compound  symmetry  system  functional  remark  result
ordered GeSe$_{0.25}$S$_{0.75}$  P$\bar{1}$, no. 2  Mo$_\text{Ge}$ defect, ordered compound, not a random alloy, Wyckoff site 2i, 3 × S at d$_{avg}$ = 2.44 Å  DD-RSH-CAM  -  zero-phonon line (ZPL) for hole capture at q = 0 0.83 eV; Franck–Condon shift for hole capture at charge 0 0.26 eV; ⟨ħω⟩ (h⁺ capture, initial q = 0) 27 meV; Huang–Rhys factor S (lower bound, hole capture, q = 0) 9.5; classical hole capture barrier from the configuration coordinate diagram (initial charge 0) 0.32 eV; free-to-bound emission peak (radiative hole capture, initial q = 0) 0.57 eV
amorphous In-Ga oxide (In:Ga = 1:2)  -  O atom (bonded to 2 In and 2 Ga; 3.08 Å from the defect) at interstitial H (charge -1; as H on metal; nearest metals In at 1.7 Å, In at 2.3 Å, Ga at 3.0 Å, In at 3.1 Å and Ga at 3.1 Å)  HSE06 on r²SCAN geometries  such values missed their lab check; a learned potential made the glass; usually not the lowest form at this charge  oxygen-17 quadrupolar coupling C_Q -3.50 MHz
bulk solid phase of CuCl$_2$  C2/m  etch reaction CuCl2(s) + dmpe(g) → CuCl2(dmpe)(g) (dmpe = 1,2-bis(dimethylphosphino)ethane)  r²SCAN+rVV10  -  net reaction energy per atom removed -0.35 eV
NiCl$_2$(10$\bar{1}$4) with one added NiCl$_2$ unit  -  reaction Ni* + 2 Cl* + CH3OH(g) → NiCl(OCH3)(g) + HCl(g) at the added Ni atom (originally bonded to 4 Cl), cell area 1.44 nm²  HSE06-D3(BJ)//r²SCAN+rVV10  r2SCAN+rVV10 missed its lab check on which materials etch  net reaction energy per atom removed 2.18 eV
gas-phase abstraction Al(CH3CH(CH3)O)(CH3)2 + Br → Al(CH3CH(CH3)O)(CH2)(CH3) + HBr  -  -  ωB97X-D3(BJ)  -  r(C–H) of the reacting bond in the first reactant 1.10 Å; Mayer bond order in reactant 1 of the C–H bond involved in the reaction 0.93; q(Al) (Hirshfeld, reactant 1) 0.61 e; Hirshfeld charge of the reaction-site C atom in the first reactant -0.31 e
Si$_3$Ge (space group P-4m2) with 12.5% of the Ge atoms replaced by Pb (1.5×10²¹ cm⁻³)  -  ordered alloy, periodic dopants in charge state q = 0, undoped lattice parameters from r2SCAN, w/o SOC  HSE06 on r²SCAN geometries  not checked against measurements  no. of free carriers per dopant (host conduction or valence band) 0.00; calculated intrinsic band gap of the host material 0.905 eV; calculated bandgap from the top of the filled bands to the bottom of the empty bands in the doped cell, on the sampled k-mesh 0.688 eV
ferroelectric orthorhombic hafnium oxide  -  Y$_\text{Hf}$–Ta$_\text{Hf}$ center, charge +1, spin 1/2, about C1 symmetry, nucleus: O with 2 Hf at 2.11 to 2.15 Å, 1 Y at 2.37 Å and 1 O at 2.38 Å, with the most spin  r²SCAN on HSE06 geometries  the electron may be partly the host's own; in a test radical the isotropic part was over 25% off the all-electron value  ¹⁷O hyperfine coupling (A$_{xx}$ + A$_{yy}$ + A$_{zz}$)/3 -77.3 MHz; axial component of the ¹⁷O hyperfine tensor, (A∥ − A$_{iso}$)/2 -89.4 MHz
amorphous phase of In-Ga-Zn-O with 1:4:1 cation stoichiometry  -  Zn atom (bonded to 4 O; to 5 O without the defect; 2.39 Å from the defect) at an O vacancy (charge +2; the missing O was bonded to 2 Ga and 1 Zn; nearest metals Ga at 2.3 Å, Zn at 2.4 Å, Ga at 2.6 Å, Ga at 3.5 Å and Ga at 3.6 Å)  LAK on r²SCAN geometries  such values missed their lab check; a learned potential made the glass  ⁶⁷Zn quadrupolar coupling constant C_Q 33.7 MHz
H interstitial in the interfacial region of HfO$_2$ on In-terminated (001) InAs  -  7.1 Å into the InAs from interface 2, the lower cation-terminated (001) face of InAs against HfO2, bonded to 1 As at charge +1, bonded to 1 In at charge -1, Fermi level at the VBM of InAs, against H2 molecules  HISS  one site in one model; its depth differs with its charge; not checked against measurements  ΔE$_f$, charge state +1 0.28 eV; ΔE$_f$, charge state -1 2.42 eV
bond-breaking step RhCl₃* → RhCl₂* + chlorine adatom on rhodium (111) with a preadsorbed C₂H₅ density of 5.0 nm⁻²  -  in-plane cell area 1.01 nm²  harmonic transition-state theory on rev-vdW-DF2  this method missed its lab check on clean surfaces' barriers; no saddle, and the path may rise further; may be too fast, as any rise to the separated fragments isn't counted  log10 γ (reaction probability per gas-phase collision with the surface, no blocking by the layer, 300 °C) 0.0
otherwise H-terminated Si(001)-2×1  -  band of the rock of GeH3 bonded to Ge (2 modes per cell) at the reacting site after the step Ge2H6(g) → Ge2H5* + H* (at the two atoms of one dimer (bare Si and bare Ge)), simulation cell of 2.4 nm²  rev-vdW-DF2  not checked against measurements; the product may have lower forms  IR intensity per cell with the field normal to the surface 7.3 km/mol
fcc Cu Σ7(321)[$\bar{1}$11] symmetric tilt GB with Mn solute  -  occupying Cu lattice sites, 4.18 solutes per nm²  r²SCAN + Landauer transport  this method missed its lab check on pure metals' clean boundaries; the solute changed the boundary's structure; the functionals differ widely on the added resistance; what a magnetic solute adds depends strongly on the functional; may not be converged  spin-up resistance-area product 0.312 fΩ m²; spin-down channel area-specific resistance 0.522 fΩ m²
β-Si$_3$N$_4$(0001) with a mixed termination of 6.0 NH and 6.0 F per nm²  -  etch step (*N)2(*NH)SiF + HF(g) + HF(g) → (*N)(*NH)SiF2 + *NH + HF(g) (HF breaking the Si-N back bond (to *N), with a second HF as the proton's relay), in-plane cell area of 1.50 nm²  HSE06-D3(BJ)//r²SCAN+rVV10 with a CCSD(T) cluster correction  r2SCAN+rVV10 missed its lab check on barriers; the saddle may be that of another motion  activation barrier relative to the adsorbed reactants 1.09 eV; transition-state energy minus the sum of the isolated reactant energies 0.55 eV; overall E$_a$ (max. rise from any state to a later one, incl. desorption) 1.09 eV
GaN(10$\bar{1}$0) slab with a single H adsorbed on every top-layer N and a single NH$_2$ on every top-layer Ga  -  band of the rock of CH3 bonded to Si (mixed with the antisymmetric Si-C stretch of CH3 bonded to Si; the 2nd highest in wavenumber of 3 such; 2 modes per cell) at the reacting site after the step N-H* + SiMe3(NMe2) → N-SiMe3* + HNMe2, simulation cell of 1.0 nm²  r²SCAN+rVV10  the product may have lower forms  intensity-weighted band centre (harmonic) 752 cm-1; harmonic band position after H → D exchange 612 cm-1
ordered Hf$_{0.5}$Zr$_{0.5}$O$_2$  Pc, no. 7  Ta$_\text{Hf}$–F$_\text{O}$ center, ordered alloy, lowest-energy configuration for each charge state  hybrid DFT (HSE06)  not checked against measurements  ΔV$_{rel}$ (q = -2, E$_F$ = E$_V$) 3.6 Å³; ΔV$_{rel}$ (q = -2, E$_F$ = E$_C$) 0.1 Å³; formation energy shift per percent of tensile biaxial (001) strain, q = -2, at E$_F$ = E$_V$ 5 meV/%; formation energy change per unit tensile strain under [100] uniaxial stress, q = -2, E$_F$ at the valence band maximum 71 meV/%
fluorine-on-oxygen substitutional defect in amorphous indium-gallium-zinc oxide (In:Ga:Zn molar ratio of 4:1:1)  -  O site originally coordinated by three In atoms at 2.08, 2.12 and 2.13 Å  HISS  a learned potential made the glass; not checked against measurements; one site in one model; one of its charges may have a lower form; the ion has left its site, so it's more like an interstitial near a neutral vacancy; includes a lasting rearrangement of the glass  (+1/-1) transition level below the conduction band -0.60 eV
Ta2N  P-3m1  free-standing 0.82 nm diameter [10-10] nanowire, 21 atoms per repeat, as Ta14N7, 300 K, current along the wire  RPBE on rescaled r²SCAN geometries  not checked against measurements; another spin state competes  ballistic conductance 1.91 G₀; specific ballistic conductance G$_b$/A 0.276 ×10¹⁵ S/m²; conductance per unit cross section relative to bulk in the ballistic limit 0.404; relative conductivity σ/σ$_{bulk}$ (constant-τ approximation, same τ for both) 0.0937; majority-spin fraction of the ballistic conductance 50 %
ZrN(100), initially unterminated, after 4.8 N/nm² were exchanged for 3 Cl each  -  cell area 0.84 nm²  rev-vdW-DF2//r²SCAN+rVV10  a rebuilt layer, which a real surface needn't reach  E$_{vac}$ − E$_F$ 4.96 eV; ΔWF vs. unmodified surface 2.24 eV
SiO$_2$(101) (α-cristobalite, 4.9 NH$_2$/nm²)  -  band of the Si-N stretch of NH bonded to Hf and Si (one mode per cell) at the reacting site after the step N-H* + Hf(NEtMe)4 → N-Hf(NEtMe)3* + HNEtMe, simulation cell of 1.6 nm²  rev-vdW-DF2  not checked against measurements; one of several forms of this termination; the product may have lower forms  IR intensity per cell with the field normal to the surface 160 km/mol
MoF$_6$ adsorbed on Mo(321) already carrying 10.8 O adatoms per square nanometre  -  A = 1.11 nm²  optB88-vdW//rev-vdW-DF2  the same calculation in rev-vdW-DF2 missed its lab check on clean surfaces; the layer rearranges into a higher form than its reference, and a lower one may exist; it may split as it lands  adsorption energy ΔE$_{ads}$ (exothermic negative) -1.92 eV
C on O's site near the interface of amorphous SiO$_2$ on amorphous InGaZnO$_4$ (model 2)  -  depth in a-InGaZnO$_4$ = 3.7 Å, relative to interface 1  HISS  one site in one model; one charge is only metastable; the glass itself may hold the carrier; includes a wider rearrangement of the stack; an unsure charge correction; the same calculation in HSE06 missed its lab check  E$_t$ − E$_v$ (+6/+4), a-InGaZnO$_4$ 3.96 eV
Co(CO)$_3$(NO) + SiH$_2$I$_2$ reaction Co(CO)$_3$(NO)(g) + 2 SiH$_2$I$_2$(g) → CoSi$_2$(s) + 3 CO(g) + NO(g) + 4 HI(g)  -  -  ωB97M-V with measured sublimation enthalpies and rev-vdW-DF2's formation energy of the solid  this method missed its lab check  heat of reaction at 298 K (ΔH) 1.32 eV
Al adatom on Fe(100)  -  -  RPBE  the same calculation in r2SCAN+rVV10 missed its lab check on metal adatoms  ΔE$_{ads}$ from the free atom (negative = exothermic) -3.480 eV
SnF4(001)  -  ligand transfer F* + Ga(CH3)3 → CH3* + GaF(CH3)2, which hands CH3 to a top Sn atom (originally bonded to 6 F), 1.65 nm² cell  HSE06-D3(BJ)//r²SCAN+rVV10  not checked against measurements  E(most strongly bound state found) − E(separated reactants) -2.37 eV; ΔE from the most strongly bound state found to the isolated products 1.05 eV